Q: What does Stillinger-Weber (force field) give for Cd1 Se3 Te1 Zn3 [Cm] (uniaxial [001] strain of +3%, laterally clamped) (remark: without LO-TO splitting)?
A: The highest Γ-point phonon frequency is 311 cm^-1.

Task: estimate the r2SCAN+D3(BJ) result for Hf1 Pt4 Se9 Te1 [P3m1] (+1.6% (0001) biaxial strain) (remark: without LO-TO splitting).
Answer: highest Γ-point phonon frequency 230 cm^-1

Task: estimate the HSE result for Al1 Fe1 Ge1 [P4/nmm] (remark: without LO-TO splitting).
Answer: highest Γ-point phonon frequency 380 cm^-1

Task: estimate the GGA-PBEsol result for SrPtCu4 [P-6m2] (remark: without LO-TO splitting).
Answer: highest Γ-point phonon frequency 244 cm^-1